Simulation summary

a-SiO₂ (4.1 OH/nm²), reaction [C2H3O2]* + MoCl5 → Cl* + [C2H3O2]MoCl4 at a full inhibitor layer of acetic acid (bound by AcOH + OH* → C2H3O2* + H2O; 3.4 per nm²), supercell area of 1.45 nm² | HSE06-D3(BJ)//r²SCAN+rVV10 (remark: not checked against measurements; from a constrained structure, not a true saddle; one patch of a glass that a learned potential made; the slab has a lower form) | ETS relative to the separated reactants 0.57 eV | activation energy from the adsorbed state 1.73 eV
amorphous Si₃N₄ with 4.3 NH₂ and 4.3 NH per 100 Å² of surface, reaction [C5H7O2]* + HfCl4 → Cl* + [C5H7O2]HfCl3 at a full inhibitor layer of acetylacetone (enol) (bound by Hacac + NH2* → C5H7O2* + NH3; 3.4 per nm²), less one molecule per cell,, supercell area of 1.16 nm² | r²SCAN+rVV10 (remark: not checked against measurements; an unconfirmed saddle; its edge-sharing tetrahedra may be unusually reactive; one patch of a glass that a learned potential made; the slab has a lower form) | ETS relative to the separated reactants 0.54 eV | activation energy from the adsorbed state 2.10 eV